Computed values

Task: estimate the r2SCAN+rVV10 result for SrCuSF in No. 129.
Answer: crystallographic density Dx 5.09 g/cm^3, signed distance to the hull of all other phases (positive above) -26 meV per atom and cohesive energy Ec 4.85 eV atom⁻¹

Q: What does DFT (r2SCAN) give for G-phase Ta₆Co₁₆Si₇?
A: The crystallographic density Dx is 10.74 g/cm^3, the signed distance to the hull of all other phases (positive above) is -30 meV per atom, the cohesive energy Ec is 5.86 eV atom⁻¹ and the Fermi-level density of states is 0.70 per eV per atom.

Q: What does DFT (r2SCAN) give for Nb₂V in No. 139?
A: The crystallographic density Dx is 7.82 g/cm^3, the signed distance to the hull of all other phases (positive above) is 65 meV per atom, the cohesive energy Ec is 5.78 eV atom⁻¹ and the Fermi-level density of states is 1.09 per eV per atom.

Task: estimate the DFT (r2SCAN) result for Na2Cd3Cl8 in R-3m.
Answer: crystallographic density Dx 3.28 g/cm^3, signed distance to the hull of all other phases (positive above) 2 meV per atom and cohesive energy Ec 2.81 eV atom⁻¹

Q: What does DFT (r2SCAN) give for Zr₂MoIn in No. 123?
A: The crystallographic density Dx is 7.98 g/cm^3, the signed distance to the hull of all other phases (positive above) is 9 meV per atom, the cohesive energy Ec is 5.13 eV atom⁻¹ and the Fermi-level density of states is 0.55 per eV per atom.

Task: estimate the DFT (r2SCAN) result for Ge(TeO₃)₂ in No. 14.
Answer: crystallographic density Dx 5.10 g/cm^3, signed distance to the hull of all other phases (positive above) -13 meV per atom and cohesive energy Ec 4.15 eV atom⁻¹

Q: What does DFT (r2SCAN) give for PaAu3 in Fm-3m?
A: The crystallographic density Dx is 16.68 g/cm^3, the signed distance to the hull of all other phases (positive above) is 44 meV per atom, the cohesive energy Ec is 4.57 eV atom⁻¹ and the Fermi-level density of states is 1.26 per eV per atom.

Task: estimate the DFT (r2SCAN) result for YFeSi in P4/nmm.
Answer: crystallographic density Dx 5.18 g/cm^3, signed distance to the hull of all other phases (positive above) 54 meV per atom, cohesive energy Ec 5.04 eV atom⁻¹ and Fermi-level density of states 0.68 per eV per atom

Q: What does DFT (r2SCAN) give for double perovskite barium indium tantalate?
A: The crystallographic density Dx is 7.73 g/cm^3, the signed distance to the hull of all other phases (positive above) is -71 meV per atom and the cohesive energy Ec is 6.13 eV atom⁻¹.

In experiments on Ta2C (P-3m1), the density is 15.1 g/cm³ (298 K). In experiments on Ta2C (hexagonal), the cohesive energy is 8.58 eV per atom (atomization energy from thermochemical data at 298 K).
Q: What does DFT (r2SCAN) give for alpha-tantalum hemicarbide?
A: The crystallographic density Dx is 14.99 g/cm^3, the cohesive energy Ec is 8.54 eV atom⁻¹ and the Fermi-level density of states is 0.21 per eV per atom.

Task: estimate the r2SCAN+rVV10 result for Ta₂NbTe₆ in No. 12.
Answer: crystallographic density Dx 8.42 g/cm^3, signed distance to the hull of all other phases (positive above) -5 meV per atom, cohesive energy Ec 4.75 eV atom⁻¹ and Fermi-level density of states 0.36 per eV per atom